Simulation summary

1. Ge1 O4 Ti1 (space group Cmmm, orthorhombic), neutral Ti vacancy (VTi), 24-atom simulation cell: PBE (remark: doubtful: the moment doesn't fit the electron count, so bands are partly filled on this k-mesh) total spin moment per cell 3.486 Bohr magnetons, maximum spin magnetic moment on a single atom 0.420 Bohr magnetons